r2SCAN gives an O atom (neighbours Zn at 2.04 Å (which has 4 O), In at 2.07 Å (4 O), In at 2.19 Å (5 O); 2.4 Å from the defect) at an O vacancy holding one H (charge 0; as H on metal; the missing O was bonded to 3 In; nearest metals In at 2.0 Å, In at 2.3 Å, Zn at 2.8 Å, In at 2.8 Å and Zn at 3.2 Å) in a-InZnO (In:Zn = 1:1) (remark: a learned potential made the glass; it may ionize in a larger cell; this form is never the stable one in HSE06) a s-like net spin within the atom's PAW radius of 0.008 electrons and a n_p↑ − n_p↓ within the atomic PAW sphere of 0.102 electrons. HSE06 on r2SCAN geometries predicts that an O atom (neighbours Ga at 1.93 Å (which has 4 O), Ga at 1.97 Å (5 O), Ga at 1.99 Å (3 O), Zn at 2.07 Å (4 O); 3.2 Å from the defect) at an O vacancy holding one H (charge 0; as H on metal; the missing O was bonded to 3 Ga; nearest metals Ga at 1.7 Å, Ga at 2.0 Å, Ga at 2.0 Å, Zn at 3.5 Å and Ga at 3.5 Å) in amorphous Ga-Zn oxide (Ga:Zn = 2:1) (remark: a learned potential made the glass; this form is never the stable one in HSE06) has a s-like net spin within the atom's PAW radius of 0.007 electrons and a n_p↑ − n_p↓ within the atomic PAW sphere of 0.033 electrons.